DFT results

[PBEsol] PbSnSTe in R3m: lattice constant a = 4.303 Å, lattice constant c = 20.99 Å, density = 7.185 g/cm³, mean distance to the nearest neighbour = 2.971 Å, shortest distance between two atoms = 2.895 Å
[PBE] GaAlAsSb in P3m1, (11-20) surface, 4.2 Å film: electron affinity = 3.79 eV
[PBEsol] CoNiSi2 in P21, (001) surface, 8.8 Å film: density of states within about 0.2 eV of the Fermi level = 0.494 states/eV per atom
[optB88-vdW] Ta2AsP in Pc: energy of formation = -0.69 eV per atom
[PBE] Ba3CaZn2N4 in Amm2 (remark: doubtful): mean electronic relative permittivity = 7.070, long-wavelength refractive index (mean over directions) = 2.659
[LAK] ZnSnN2 (zinc tin nitride) in R3m, neutral V(Zn), 28-atom cell: net spin moment of the cell = 2.074 μB, largest spin moment on one atom = 0.405 μB
[PBEsol] cubic perovskite BaMoO3 in Pm-3m, neutral V(Ba), 35-atom cell: density of states within about 0.4 eV of the Fermi level = 0.352 states/eV per atom
[TPSS] MgAl2O4 (magnesium aluminium oxide) in Imma: computed widest gap near the Fermi level = 4.838 eV, computed gap between filled and empty levels = 4.838 eV
[LDA] (11-20)-oriented MgHgSe2 surface in P3m1, 8.5 Å film: electron affinity = 4.59 eV
[PBEsol] ZrTiSi4 in Amm2, neutral V(Zr), 30-atom cell: density of states within about 0.4 eV of the Fermi level = 0.270 states/eV per atom
[TPSS] KLaTi2O6 in P4/mmm, N(O) (site 2 of 3), 16.7% N: computed widest gap near the Fermi level = 1.072 eV, computed gap between filled and empty levels = 0.000 eV
[PBE] Au2InSnSb2 in R3m, neutral V(Sb) (10-fold site), 24-atom cell: mean outward shift of the defect site's first shell of neighbours = -0.095 Å, largest shift of a host atom = 0.198 Å